At the r2SCAN+U level, MgGaMoO4 [Imma] shows a F<sub>vib</sub>(50 K) of 72 meV/atom, a F<sub>vib</sub>(100 K) of 71 meV/atom, a F<sub>vib</sub>(200 K) of 65 meV/atom, a F<sub>vib</sub>(298 K) of 52 meV/atom, a F<sub>vib</sub>(600 K) of -24 meV/atom and a F<sub>vib</sub>(1000 K) of -179 meV/atom.

According to r2SCAN+U and HSE06, TiCoSr<sub>2</sub>O<sub>6</sub> [No. 225] has a frequency of the most intense IR-active phonon of 238 cm⁻¹, an integrated intensity of the strongest infrared absorption band of 13434 km/mol, a total IR intensity of 21438 km/mol and a frequency of the highest polar LO mode of 780 cm⁻¹.

According to r2SCAN and r2SCAN+rVV10, Ga<sub>2</sub>MgTe<sub>3</sub>Se [No. 1] (remark: signs depend on the cell's orientation) has an ionic contribution to the clamped EO tensor element r<sub>41</sub> of 0.46 pm/V, an ionic contribution to the clamped EO tensor element r<sub>52</sub> of 0.52 pm/V, an ionic contribution to the clamped EO tensor element r<sub>63</sub> of -0.03 pm/V, an ionic contribution to the clamped EO tensor element r<sub>23</sub> of 0.27 pm/V, an ionic contribution to the clamped EO tensor element r<sub>51</sub> of -0.36 pm/V and an ionic contribution to the clamped EO tensor element r<sub>13</sub> of -0.12 pm/V.

According to r2SCAN+U, CrGdTeO<sub>6</sub> [No. 163] has a 298 K rms displacement ⟨u_c²⟩^(1/2) of gadolinium atoms of 0.061 Å, a u<sub>rms</sub>,⊥c(Gd, 298 K) of 0.073 Å, a 298 K rms displacement ⟨u_c²⟩^(1/2) of chromium atoms of 0.069 Å, a u<sub>rms</sub>,⊥c(Cr, 298 K) of 0.055 Å, a 298 K rms displacement ⟨u_c²⟩^(1/2) of tellurium atoms of 0.061 Å and a u<sub>rms</sub>,⊥c(Te, 298 K) of 0.052 Å.